First-principles data

Compound	System	Theory	Remark	Energy of segregation from the same kind of site in bulk TiSi2 to the most stable site (negative if bound) [eV]
Co in place of Ti at the (131) twin boundary in C54-phase TiSi2	1.37 solute atoms per nm², with a the shortest axis and c the longest	RPBE	not checked against measurements	-0.68